HSE run on bixbyite In2O3 (space group Ia-3), Ni on In's site, charge 0, spin 1/2, on the In site with 6 O at a mean 2.18 Å, about Ci symmetry, nucleus: In with 6 O at 2.11 to 2.25 Å, 3.79 Å from the atom with the most spin, mean of 2 alike (remark: the isotropic part lacks core polarization) finished: principal ¹¹⁵In hyperfine value (smallest in size) = 21.6 MHz, principal ¹¹⁵In hyperfine value (middle in size) = 22.0 MHz, principal ¹¹⁵In hyperfine value (largest in size) = 22.4 MHz